Formula & Case & Functional & Remark & Result \\
\hline
baddeleyite (ZrO2) & (C(O)–Ge(Zr)) defect complex, charge -2, at a 4-fold site of O, C1 symmetry, atom: the defect's C, with 1 Ge, 3 Zr and 2 O as neighbours & RPBE at r2SCAN's lattice & - & Einstein frequency along the stiffest axis (all other atoms fixed) 749 1/cm \\
S-substituted reconstructed clean monoclinic HfO2(001), with 0.9 S per nm² on O sites & recoil ejection of S from the surface, momentum imparted along the outward normal to the topmost atom, S, held to the surface by 3 S-Hf bonds, 1.06 nm² surface cell at 0 K & r2SCAN molecular dynamics & not checked against measurements; from the kinematics of one elastic head-on hit from behind, so not a sputtering threshold & incident He ion energy Ei at which T_max reaches the recoil threshold 21.0 eV; incident Ne ion energy Ei at which T_max reaches the recoil threshold 8.75 eV; incident Ar ion energy Ei at which T_max reaches the recoil threshold 8.40 eV; incident Kr ion energy Ei at which T_max reaches the recoil threshold 10.4 eV; incident Xe ion energy Ei at which T_max reaches the recoil threshold 13.2 eV; minimum incident electron energy to transfer the threshold recoil energy 110 keV \\
SnO2(110) (rutile, fluorinated, F coverage 9.3 nm⁻²) & reaction Sn* + 4 F* + NH3(g) → Sn vacancy + SnF3(NH2)(g) + HF(g) at a top Sn atom (originally bonded to 5 O and 1 F), surface area of 1.29 nm² per cell & r2SCAN+rVV10 & this method missed its lab check on which materials etch; sensitive to the slab's thickness & overall energy of reaction per atom etched 6.28 eV \\
the aqueous oxidation of the Si-C bond of Si(OH)2F-CH2SiH3 (a cluster model of SiC or SiCO) by H2O2 with F⁻ & 3 further explicit waters, etchant at 1 mol/L, its parts already together, multistep oxidation & r2SCAN-D4/SMD//B3LYP-D4 & this method missed its lab check; the change with temperature is unreliable & common logarithm of the transition-state theory (TST) rate per bond per second with 1 molar pre-associated etchant at 80 °C -0.8 \\